First-principles data

Task: estimate the GGA-PBEsol result for the band of the symmetric N-C stretch of CH3 bonded to N (one mode per cell) at the reacting site after the step O-H* + O-Hf(C5H5)(NMe2)2* → (O)2Hf(C5H5)(NMe2)* + HNMe2 (earlier: HfCp(NMe2)3 binds at O-H and loses NMe2 as HNMe2) on a-SiO2 surface at a coverage of 4.1 OH/nm² (cell covering 1.5 square nanometres) (remark: not checked against measurements; one small patch, and a learned potential made the glass; the product may have lower forms).
Answer: infrared band strength per cell for out-of-plane polarisation 32 km/mol

Q: What does PBEsol ΔSCF on r2SCAN+rVV10 geometries give for a C atom (in C10H14IrO4; bonded to H and 2 C; C-C 1.40 to 1.42 Å) of the adsorbed product of the step O-H* + Ir(acac)3 → O-Ir(acac)2* + Hacac on hydroxylated α-Al2O3 (0001) facet with bridge-bonded OH at a surface concentration of 15.3/nm² (0.73 nm⁻² coverage) (remark: its lab check passed, but had no case like this; the product may have lower forms)?
A: The C 1s core ionization energy (relative to the vacuum level of the surface with no adsorbate, calibrated using one experimental peak) is 287.66 eV.

Q: What does DD-r2SCAN give for the copper-calcium pair (Cu_i–Ca_Hf) in monoclinic HfO2 (P2_1/c) (most stable geometry for each charge state) (remark: not checked against measurements)?
A: The defect relaxation volume in charge state -1 at E_F = E_VBM is 14.4 Å3, the relaxation volume of the defect with charge -1, electron chemical potential at the CBM is 13.2 Å3, the linear strain dependence of the formation energy under in-plane biaxial tension on (001), defect charge -1, Fermi level pinned at the valence band edge is -263 meV/% and the formation energy strain slope, uniaxial tension ∥ [100], q = -1, E_F − E_VBM = 0 is -128 meV/%.

Q: What does BEEF-vdW on rev-vdW-DF2 geometries give for an ordered monolayer of the amine C10H6F17N (R-NH2 → RNH2*, R = 1H,1H,2H,2H-perfluorodecyl) on bare RuAl(110) (2.28 molecules per nm², 2 per cell) (remark: this kind of calculation missed its lab check; r2SCAN+rVV10's magnetism here may be an artefact; such changes were mostly too negative)?
A: The ΔΦ is -0.88 eV.

Q: What does r2SCAN on r2SCAN+rVV10 geometries give for an O atom (in C5H2F6O2; bonded to C, and to Si of the surface; accepting an H bond from O) of reacted hexafluoroacetylacetone (enol) (inserted into a surface Ge-Si bond) on dimerized (100) face of Si0.5Ge0.5, each dimer carrying OH on its silicon atom and H on its germanium atom, with the OH groups zigzagging from side to side along the row (0.82 nm⁻² coverage) (remark: one random arrangement of the alloy; other products may be lower)?
A: The ground-state Bader charge of O is -1.40 e, the final-state Bader charge of O, including the core-hole charge is -0.83 e and the screening electrons gained by the adsorbate with the core hole (Bader count, which overstates charge transfer) is 0.32.

Q: What does r2SCAN+rVV10 give for TaCl5 adsorbed on bare Cu(100) (coverage 0.99 per nm², intact)?
A: The adsorbate charge state from Bader charge analysis (net charge, electron gain negative) is -0.64 e and the work function change upon adsorption is 0.52 eV.

Q: What does HSE06 on r2SCAN geometries give for substitutional Mo on the Si site at the C core of the basal 30° Shockley partial dislocation in SiC (P6_3mc) (4H polytype, Burgers vector 1/3⟨1-100⟩, line along ⟨11-20⟩, glide plane (0001), core structure: glide set, with its core atoms paired along the line, one defect per 12.3 Å of line) (remark: the same calculation in r2SCAN missed its lab check in Si)?
A: The E_b to the dislocation (q = 0, E_b > 0 attractive) is 0.90 eV and the E_b to the dislocation (q = +1, E_b > 0 attractive) is 0.83 eV.

Task: estimate the r2SCAN+rVV10 result for an O atom (in O2; bonded to O, and to Ga of the surface; accepting an H bond from N) of reacted O3 (split into H2NO (with NH2 from the slab, with no bond to the surface) and O2 (on Ga)) on GaN(10-10), with one NH2 on each top Ga and one H on each top N (coverage 1.01 per nm²) (remark: other products may be lower).
Answer: d(O–O) 1.38 Å, length of the O-Ga bond to the substrate 1.88 Å, r(H···A) as hydrogen-bond acceptor from N–H 2.20 Å and height relative to the topmost heavy atom of the surface before adsorption -0.1 Å